{"formula": "Hg2Zn4S3Se3", "sg": "P3m1", "case": "+1% uniaxial strain along [0001]", "xc": "PET-OMAD-S (machine-learned potential)", "cell volume per atom [Å^3/atom]": 22.8}